PBE predicts that chromous bromide (CrBr₂) (space group P4₂/mnm) (under 3 GPa pressure) (remark: doubtful: it includes the strain energy of another functional's geometry) has a relative enthalpy ΔH vs. the C2/m polymorph of -9.83 meV per atom.
LDA (VWN) gives InS (space group F-43m) (at 1.5 GPa) (remark: doubtful: it includes the strain energy of another functional's geometry) a relative enthalpy ΔH vs. the C2/m polymorph of 397.2 meV per atom.